Formula	Space group	Case	Theory	Remark	Result
m-zirconium dioxide	-	+2% strain along the [010] axis, no transverse cell relaxation	PBE	doubtful: it includes the strain energy of another functional's geometry	energy relative to the unstrained cell -3.604 meV/atom
Sc3AlN4	R-3m, no. 166	uniaxial [11-20] strain of -1.5%	PBE	-	energy relative to the unstrained cell 2.868 meV/atom; uniaxial stress, positive in tension -5.599 GPa
InGaO3	R32, no. 155	+2.4% equibiaxial strain in (0001)	RPBE	-	energy relative to the unstrained cell 13.71 meV/atom; mean in-plane stress, positive in tension 7.383 GPa
Mo4S3Te5	Cm, no. 8	uniaxial [100] strain of -2.25%	r2SCAN+rVV10	-	energy relative to the unstrained cell 1.964 meV/atom; uniaxial stress, positive in tension -1.169 GPa
Cd3In	Immm	+1.6% uniaxial strain along [100], other dimensions held	PBEsol	doubtful	energy relative to the unstrained cell 1.814 meV/atom
Li2Al2SiGe3O12	P1, no. 1	uniaxial [100] strain of +0.8%	PET-OMat-S (machine-learned potential)	-	energy relative to the unstrained cell 0.368 meV/atom; uniaxial stress, positive in tension 1.304 GPa
α-sodium aluminate	R-3m, no. 166	uniaxial [1-100] strain of +1%	PBE	-	energy relative to the unstrained cell 0.775 meV/atom; uniaxial stress, positive in tension 2.739 GPa
Hf3MoN2	Amm2, no. 38	uniaxial [001] strain of +1.2%	PET-OMat-S (machine-learned potential)	-	energy relative to the unstrained cell 1.978 meV/atom; uniaxial stress, positive in tension 3.564 GPa
Y2NiAlO6	R-3, no. 148	+2% equibiaxial strain in (0001)	SevenNet-0 (machine-learned potential)	-	energy relative to the unstrained cell 7.669 meV/atom; mean in-plane stress, positive in tension 5.727 GPa
magnesium germanium nitride	P21/c, no. 14	+2% equibiaxial strain in (010)	RPBE	-	energy relative to the unstrained cell 6.286 meV/atom; mean in-plane stress, positive in tension 3.947 GPa
GaVC2	P3m1, no. 156	-2.25% strain along the [0001] axis, no transverse cell relaxation	MACE-MPA-0+D3(BJ) (machine-learned potential)	-	energy relative to the unstrained cell 4.558 meV/atom; uniaxial stress, positive in tension -5.595 GPa
h-boron nitride	P63/mmc, no. 194	+2% strain along the [1-100] axis, no transverse cell relaxation	vdW-DF-cx	-	energy relative to the unstrained cell 9.447 meV/atom; uniaxial stress, positive in tension 17.05 GPa
SnSe2	Ibam	+0.5% uniaxial strain along [100]	PBE+D3(BJ)	-	energy relative to the unstrained cell 0.015 meV/atom; uniaxial stress, positive in tension 0.046 GPa
SnGeO4	Pmn21, no. 31	uniaxial [100] strain of -1%	rigid-ion Morse (force field)	-	energy relative to the unstrained cell 1.207 meV/atom; uniaxial stress, positive in tension -3.669 GPa
Al5InWO12	P1	+1% biaxial strain in the (001) plane, other dimensions held	PET-OMat-S (machine-learned potential)	-	energy relative to the unstrained cell 2.806 meV/atom; mean in-plane stress, positive in tension 4.397 GPa
AgO4I	I-42m	+2% biaxial strain in the (001) plane	r2SCAN+rVV10	-	energy relative to the unstrained cell 2.575 meV/atom; mean in-plane stress, positive in tension 1.470 GPa